DFT (r2SCAN) predicts that CoAgRu6 [P2/m, monoclinic] has a magnetic moment per atom of 0.3 μB/atom.

hybrid DFT (HSE06) predicts that NiAs-type titanium monotelluride [P63/mmc, hexagonal] has an electronic density of states near the Fermi level (within about 0.2 eV) of 0.484 states/eV per atom and a mean Fermi speed of 2.740 10⁵ m/s.

TM predicts that HfTiNi2Si2 [R3m, rhombohedral] (-1% biaxial strain in the (0001) plane) has an atomic volume of 15 Å3/atom.

hybrid DFT (HSE06) predicts that Nb4MoSi3C8 [P3m1] has an electronic density of states near the Fermi level (within about 0.4 eV) of 0.332 states/eV per atom.

PBEsol0 predicts that MgAg2SnS4 [I222, orthorhombic] has a calculated bandgap energy of 2.7 eV.

TASK predicts that Hf2NbAl [Cmcm, orthorhombic] (-1% uniaxial strain along [001]) has an electronic density of states near the Fermi level (within about 0.2 eV) of 0.685 states/eV per atom.

DFT (r2SCAN) gives Eu2H3Cl [P-3m1] (+2.4% biaxial strain in the (0001) plane) a magnetic moment per atom of 2.3 μB/atom.

DFT-PBEsol predicts that MgCu2O3 [Pmmn, orthorhombic] (-0.5% uniaxial strain along [100]) has an energy relative to the unstrained structure of 0.262 meV per atom and a uniaxial stress σ (positive in tension) of -1.404 GPa.

DFT-PBEsol predicts that Sn3Zn2SeTe4 [R3m, rhombohedral] has an electronic density of states near the Fermi level (within about 0.2 eV) of 0.158 states/eV per atom.

DFT (r2SCAN) gives ZrTiSn2Se2 [P4mm, tetragonal] (at 3 GPa) an atomic volume of 21 Å3/atom.

DFT-PBEsol gives Ag2CuAl4 [R-3m, rhombohedral] (on the lattice of Ni2CuAl4) an electronic density of states near the Fermi level (within about 0.2 eV) of 0.156 states/eV per atom.

PET-MAD-S 1.6 (machine-learned potential) gives CGe13Si2 [P3m1, trigonal] (-1% biaxial strain in the (0001) plane) an atomic volume of 21 Å3/atom.

DFT (r2SCAN) gives SiSn [P63mc, hexagonal] a bulk modulus B_0 of 64 GPa.

MACE-MPA-0 (machine-learned potential) predicts that Hg3ZnTe4 [Pc, monoclinic] has a formation energy from the elements of -0.3 eV per atom.

WC gives In2Al3As4Sb [Imm2, orthorhombic] an atomic volume of 26 Å3/atom.

DFT (r2SCAN) gives Pt2Ni3Pb4 [P3m1, trigonal] (at 9 GPa) an atomic volume of 18 Å3/atom.

DFT (r2SCAN) predicts that Y3GaO6 [Cmc21, orthorhombic] (at 2.5 GPa) (remark: doubtful) has a hole conductivity effective mass (directional harmonic mean) of 1.884 mₑ.

rMS-RPBEl gives Ag5Sn [Amm2, orthorhombic] (remark: doubtful: it includes the strain energy of another functional's geometry) a formation energy from the elements of 0.0 eV per atom.

LAK gives Pd (palladium) (+1.5% biaxial strain in the (111) plane, other dimensions held) a calculated bandgap energy of 0.0 eV. In the lab, unstrained Pd (Fm-3m) shows a band gap of 0 eV (a metal, no gap).

DFT (r2SCAN) gives HfO2 (hafnium oxide) [P42/nmc, tetragonal] (+1.6% uniaxial strain along [110]) (remark: doubtful: the result may have an error that comes from the set-up or the analysis) an electron band mass of 0.85 mₑ.

hybrid DFT (HSE06) predicts that Sc3Ir2Mg3 [P-62m, hexagonal] (remark: without LO-TO splitting) has a highest phonon wavenumber at q = 0 (without LO–TO splitting) of 289 cm-1.

PET-OMat-S (machine-learned potential) predicts that CoPdNi4 [Pm, monoclinic] has a formation energy from the elements of 0.0 eV per atom.

DFT (LDA) predicts that Fe2Mn3Pt [P-3m1] (-3.6% biaxial strain in the (0001) plane, other dimensions held) has an electronic density of states near the Fermi level (within about 0.2 eV) of 1.236 states/eV per atom, a degree of spin polarisation around E_F of 39.25 % and a highest spin magnetic moment among all atomic sites of 2.273 μ_B.

PET-OMAD-S (machine-learned potential) predicts that Ta3AgAu [Cm] has an atomic volume of 17 Å3/atom.

MACE-MPA-0 (machine-learned potential) predicts that Ag5Al6 [Immm, orthorhombic] (remark: doubtful: it relaxed to a cell whose proportions differ from the given one's by over 8%) has a bulk modulus B_0 of 76 GPa.

DFT (r2SCAN) predicts that Ca2SnZnO4 [P2/m] (at 16 GPa) has an atomic volume of 12 Å3/atom.

HLE17 gives Mn2GaAl [P4/mmm, tetragonal] an electronic density of states near the Fermi level (within about 0.2 eV) of 0.564 states/eV per atom, a mean Fermi speed of 4.477 10⁵ m/s, a degree of spin polarisation around E_F of -52.35 % and a highest spin magnetic moment among all atomic sites of 3.287 μ_B.

PET-OMat-S+D3(BJ) (machine-learned potential) predicts that Sn4GeS4Se6 [P3m1, trigonal] has an atomic volume of 24 Å3/atom.

HSE06+D3(BJ) gives NiAgBr6 [C2/m, monoclinic] (remark: doubtful: it includes the strain energy of another functional's geometry) a formation energy from the elements of -0.4 eV per atom.

hybrid DFT (HSE06) gives Ti4Ir2Si3Ge [Imma] a calculated bandgap energy of 0.0 eV.

MACE-MPA-0 (machine-learned potential) predicts that SnSi6CGe6 [R3m, rhombohedral] has a polycrystalline shear modulus in the Voigt-Reuss-Hill approximation of 34.39 GPa, a VRH Young's modulus of 89.35 GPa, a C11 of 125.3 GPa, a C12 of 48.63 GPa, a C13 of 43.77 GPa and a C33 of 144.0 GPa.

rVV10 gives Zr2CoIn8 [P4/mmm, tetragonal] an electronic density of states near the Fermi level (within about 0.4 eV) of 0.472 states/eV per atom.